1. rhombohedral K3La3S8U [R-3m, no. 166]: r²SCAN+rVV10 N_v at room temperature 9.9e+19 cm^-3, splitting between the top valence band and the next same-spin band 0.31 eV, splitting between the highest spin-up and highest spin-down valence states 1.77 eV
2. LaEuZr2O7 [Imma]: r2SCAN meta-GGA N_v at room temperature 1.4e+20 cm^-3, splitting between the top valence band and the next same-spin band 0.06 eV, splitting between the highest spin-up and highest spin-down valence states 0.37 eV
3. monoclinic Cl8Fe2HgRb [C2/m, no. 12]: r²SCAN+U+rVV10 N_v at room temperature 4.1e+20 cm^-3, splitting between the top valence band and the next same-spin band 1.88 eV, splitting between the highest spin-up and highest spin-down valence states 1.67 eV
4. ScTi2O5 [Cc]: r²SCAN+U N_v at room temperature 1.3e+20 cm^-3, splitting between the top valence band and the next same-spin band 0.08 eV
5. monoclinic Cl6MgMnNa [C2/c, no. 15]: r²SCAN+U N_v at room temperature 3.9e+20 cm^-3, splitting between the top valence band and the next same-spin band 0.00 eV, splitting between the highest spin-up and highest spin-down valence states 0.42 eV
6. rhombohedral BiK4Np3S8 [R-3m, no. 166]: r²SCAN+rVV10 N_v at room temperature 1.1e+20 cm^-3, splitting between the top valence band and the next same-spin band 0.00 eV, splitting between the highest spin-up and highest spin-down valence states 2.03 eV
7. triclinic Br8LaMnTl2 [P-1, no. 2]: r²SCAN+U+rVV10 N_v at room temperature 7.4e+19 cm^-3, splitting between the top valence band and the next same-spin band 0.10 eV, splitting between the highest spin-up and highest spin-down valence states 0.03 eV
8. 6H-cesium nickel fluoride: r²SCAN+U N_v at room temperature 6.4e+20 cm^-3, splitting between the top valence band and the next same-spin band 0.00 eV, splitting between the highest spin-up and highest spin-down valence states 0.15 eV
9. ZnV2S4 [Ima2]: r2SCAN meta-GGA N_v at room temperature 5.2e+20 cm^-3, splitting between the top valence band and the next same-spin band 0.00 eV, splitting between the highest spin-up and highest spin-down valence states 0.58 eV
10. tetragonal AgB2O4 [I-42d, no. 122]: r2SCAN meta-GGA N_v at room temperature 1.9e+20 cm^-3, splitting between the top valence band and the next same-spin band 0.00 eV, splitting between the highest spin-up and highest spin-down valence states 0.24 eV
11. tetragonal AgI4MnNa [I-4, no. 82]: r²SCAN+U+rVV10 N_v at room temperature 7.9e+19 cm^-3, splitting between the top valence band and the next same-spin band 0.00 eV, splitting between the highest spin-up and highest spin-down valence states 0.33 eV
12. monoclinic C10H18MnN4O10 [C2/m, no. 12]: r²SCAN+U+rVV10 N_v at room temperature 6.3e+20 cm^-3, splitting between the top valence band and the next same-spin band 0.29 eV, splitting between the highest spin-up and highest spin-down valence states 1.42 eV
13. triclinic CuC12N4H8Br2 [P-1, no. 2]: r²SCAN+rVV10 N_v at room temperature 8.6e+20 cm^-3, splitting between the top valence band and the next same-spin band 0.58 eV, splitting between the highest spin-up and highest spin-down valence states 0.51 eV
14. Fr3WF8 [I-42m]: r²SCAN+U N_v at room temperature 1.1e+21 cm^-3, splitting between the top valence band and the next same-spin band 2.32 eV, splitting between the highest spin-up and highest spin-down valence states 2.40 eV
15. monoclinic InMoO6Sr2 [P2_1/c, no. 14]: r²SCAN+U N_v at room temperature 2e+20 cm^-3, splitting between the top valence band and the next same-spin band 0.01 eV, splitting between the highest spin-up and highest spin-down valence states 1.79 eV
16. BaSrGdNbO6 [P-1]: r2SCAN meta-GGA N_v at room temperature 9.6e+19 cm^-3, splitting between the top valence band and the next same-spin band 0.00 eV, splitting between the highest spin-up and highest spin-down valence states 0.21 eV